## magnesium- and hafnium-codoped wurtzite GaN, with 16.7% and 16.7% of cation sites occupied, respectively, (0001) growth plane, +2% biaxial strain, disorder represented by a single quasi-random Ga32Mg8Hf8N48 supercell
PBEsol results
remark: not checked against measurements
piezoelectric coupling coefficient kt^2: 17.5 %

## wurtzite Al0.75Sc0.25N with La on 16.7% of the cation sites, (0001) film at -2% biaxial strain, one quasi-random Al28Sc12La8N48 cell
r2SCAN+rVV10 results
remark: this method missed its lab check
piezoelectric coupling coefficient kt^2: 5.7 %

## lithium- and boron-codoped wurtzite ZnO, with 4.17% and 4.17% of cation sites occupied, respectively, zero stress, one Zn44Li2B2O48 special quasirandom structure (SQS)
r²SCAN results
remark: not checked against measurements
piezoelectric coupling coefficient kt^2: 7.2 %

## B-doped wurtzite AlN with B on 16.7% of cation sites, (0001) growth plane, 0% biaxial strain, disorder represented by a single quasi-random Al40B8N48 supercell
PBEsol results
remark: the same calculation in r2SCAN+rVV10 missed its lab check
piezoelectric coupling coefficient kt^2: 5.1 %

## Y-doped wurtzite Al0.75Sc0.25N with Y on 8.33% of cation sites, (0001) growth plane, 0% biaxial strain, disorder represented by a single quasi-random Al32Sc12Y4N48 supercell
LDA results
remark: the same calculation in r2SCAN+rVV10 missed its lab check
piezoelectric coupling coefficient kt^2: 21.4 %

## zinc- and niobium-codoped wurtzite GaN, with 4.17% and 2.08% of cation sites occupied, respectively, zero stress, one Ga45Zn2NbN48 special quasirandom structure (SQS)
r2SCAN+rVV10 results
remark: not checked against measurements
piezoelectric coupling coefficient kt^2: 1.8 %

## Sc-doped wurtzite GaN with Sc on 50% of cation sites, (0001) growth plane, -2% biaxial strain, disorder represented by a single quasi-random Ga24Sc24N48 supercell
PBEsol results
remark: not checked against measurements
piezoelectric coupling coefficient kt^2: 11.1 %

## wurtzite GaN with Be on 8.33% of the cation sites and Zr on 8.33% of the cation sites, stress-free, one quasi-random Ga40Be4Zr4N48 cell
HSE06 results
remark: not checked against measurements
piezoelectric coupling coefficient kt^2: 2.7 %

## wz-AlN with Y on 8.33% of all cation sites, added plane by plane to adjacent (0001) layers, unstrained Al44Y4N48 supercell
LDA results
remark: the same calculation in r2SCAN+rVV10 missed its lab check
piezoelectric coupling coefficient kt^2: 9.0 %

## cerium-doped wurtzite Zn0.67Mg0.33O (2.08% of the cation sites) with 2.08% compensating cation vacancies, zero stress, one Zn30Mg16CeO48 special quasirandom structure (SQS)
HSE06 results
remark: not checked against measurements
piezoelectric coupling coefficient kt^2: 11.1 %

## zirconium-doped wurtzite AlN (6.25% of the cation sites) with 2.08% compensating cation vacancies, (0001) growth plane, +1% biaxial strain, disorder represented by a single quasi-random Al44Zr3N48 supercell
r²SCAN results
remark: the same calculation in r2SCAN+rVV10 missed its lab check
piezoelectric coupling coefficient kt^2: 13.6 %

## Cd-doped wurtzite ZnO with Cd on 25% of cation sites, (0001) growth plane, +3% biaxial strain, disorder represented by a single quasi-random Zn36Cd12O48 supercell
r²SCAN results
remark: not checked against measurements
piezoelectric coupling coefficient kt^2: 21.9 %

## magnesium- and silicon-codoped wurtzite GaN, with 8.33% and 8.33% of cation sites occupied, respectively, (0001) growth plane, 0% biaxial strain, disorder represented by a single quasi-random Ga40Mg4Si4N48 supercell
LDA results
remark: not checked against measurements
piezoelectric coupling coefficient kt^2: 1.9 %

## B-doped wurtzite Ga0.75Sc0.25N with B on 4.17% of cation sites, zero stress, one Ga34Sc12B2N48 special quasirandom structure (SQS)
HSE06 results
remark: not checked against measurements
piezoelectric coupling coefficient kt^2: 6.2 %

## gallium- and yttrium-codoped wurtzite AlN, with 16.7% and 16.7% of cation sites occupied, respectively, zero stress, one Al32Ga8Y8N48 special quasirandom structure (SQS)
PBEsol results
remark: the same calculation in r2SCAN+rVV10 missed its lab check
piezoelectric coupling coefficient kt^2: 9.5 %

## wurtzite ZnO with Mg on 66.7% of the cation sites, (0001) film at +1% biaxial strain, one quasi-random Mg32Zn16O48 cell
PBEsol results
remark: not checked against measurements
piezoelectric coupling coefficient kt^2: 26.7 %

## wurtzite Al0.67Sc0.33N co-doped with Mg on 8.33% of cation sites and O on 8.33% of anion sites, zero stress, one Al28Sc16Mg4N44O4 special quasirandom structure (SQS)
PBEsol results
remark: the same calculation in r2SCAN+rVV10 missed its lab check
piezoelectric coupling coefficient kt^2: 31.1 %

## magnesium- and zirconium-codoped wurtzite AlN, with 8.33% and 8.33% of cation sites occupied, respectively, zero stress, one Al40Mg4Zr4N48 special quasirandom structure (SQS)
r2SCAN+rVV10 results
remark: this method missed its lab check
piezoelectric coupling coefficient kt^2: 10.9 %

## magnesium- and zirconium-codoped wurtzite AlN, with 8.33% and 8.33% of cation sites occupied, respectively, (0001) growth plane, -1% biaxial strain, disorder represented by a single quasi-random Al40Mg4Zr4N48 supercell
r2SCAN+rVV10 results
remark: this method missed its lab check
piezoelectric coupling coefficient kt^2: 8.3 %

## Mg-doped wurtzite ZnO with Mg on 33.3% of cation sites, (0001) growth plane, 0% biaxial strain, disorder represented by a single quasi-random Zn32Mg16O48 supercell
r2SCAN+rVV10 results
remark: not checked against measurements
piezoelectric coupling coefficient kt^2: 12.7 %

## Ga-doped wurtzite Al0.75Sc0.25N with Ga on 8.33% of cation sites, (0001) growth plane, -1% biaxial strain, disorder represented by a single quasi-random Al32Sc12Ga4N48 supercell
r²SCAN results
remark: the same calculation in r2SCAN+rVV10 missed its lab check
piezoelectric coupling coefficient kt^2: 9.7 %

## calcium- and titanium-codoped wurtzite AlN, with 8.33% and 8.33% of cation sites occupied, respectively, (0001) growth plane, -3% biaxial strain, disorder represented by a single quasi-random Al40Ca4Ti4N48 supercell
LDA results
remark: the same calculation in r2SCAN+rVV10 missed its lab check
piezoelectric coupling coefficient kt^2: 3.7 %

## calcium- and hafnium-codoped wurtzite GaN, with 8.33% and 8.33% of cation sites occupied, respectively, zero stress, one Ga40Ca4Hf4N48 special quasirandom structure (SQS)
LDA results
remark: not checked against measurements
piezoelectric coupling coefficient kt^2: 4.0 %

## magnesium- and molybdenum-codoped wurtzite AlN, with 37.5% and 12.5% of cation sites occupied, respectively, zero stress, one Al24Mg18Mo6N48 special quasirandom structure (SQS)
HSE06 results
remark: the same calculation in r2SCAN+rVV10 missed its lab check; an electronic state is unsure
piezoelectric coupling coefficient kt^2: 20.6 %